Simulation summary

formula	symmetry	theory	remark	ΔE_mix vs. C2/m Zr₂SnS₆ and C2/m Hf₂SnS₆ [meV atom⁻¹]
HfS₆SnZr	Cm, monoclinic	LDA	doubtful: it includes the strain energy of another functional's geometry	0.116